Q: What does DFT (PBEsol) give for Na2K2OICl [I4mm, tetragonal] (remark: doubtful: it relaxed to a cell whose proportions differ from the given one's by over 8%)?
A: The volume per atom is 28 Å^3/atom.

Task: estimate the MACE-MPA-0 (machine-learned potential) result for ThHfSi2O8 [I-4m2, tetragonal].
Answer: volume per atom 12 Å^3/atom

Task: estimate the DFT (PBE) result for ordered W0.75Mo0.25Si2 [Immm, orthorhombic].
Answer: volume per atom 14 Å^3/atom

Q: What does MACE-MPA-0 (machine-learned potential) give for PtAu [R-3m]?
A: The volume per atom is 17 Å^3/atom.

Task: estimate the DFT (PBE) result for Cd3ZnTe4 [P-43m].
Answer: volume per atom 35 Å^3/atom

Q: What does PBE+U give for Na4InVO6 [Cm]?
A: The volume per atom is 16 Å^3/atom.

Q: What does DFT (PBEsol) give for Al3TiNiCoRh2 [Amm2, orthorhombic]?
A: The volume per atom is 13 Å^3/atom.

Task: estimate the DFT-LDA result for SnGe2SeTe2 [P3m1, trigonal].
Answer: volume per atom 26 Å^3/atom